DFT results

Within r2SCAN meta-GGA, tetragonal Li2SnGe2 in P4/mbm is found to have a density of 5.05 g/cm³, an energy above competing phases of 97 meV/atom, a cohesive energy of 2.99 eV/atom and a states at Fermi level of 0.24 per eV per atom.
tetragonal NbVO2(PO4)2 in P4/n was studied in DD-r2SCANH with spin-orbit coupling, where its calculated band gap equals 4.30 eV.
orthorhombic Te3Cl2 (tritellurium dichloride) in C2221 was studied in r2SCAN+D4, where its magnetic moment equals 0.00 μB per atom.
monoclinic Ba2AuSb2Cl in Pm was studied in r2SCAN+rVV10, where its formation energy equals -1.30 eV per atom.
Within r2SCAN meta-GGA, rhombohedral Ca3WO6 (tricalcium tungstate) in R3 is found to have a magnetic moment of 0.00 μB per atom.
tetragonal Ca2CuH6 in I4/mmm was studied in linear response in r2SCAN, where its electron-phonon coupling λ equals 0.66.
Within r2SCAN meta-GGA, orthorhombic SrTm2UO7 in Cmcm is found to have a density of 8.16 g/cm³.
orthorhombic KSCN (potassium thiocyanate) in Pmn21 was studied in r2SCAN meta-GGA, where its magnetic moment equals 0.00 μB per atom.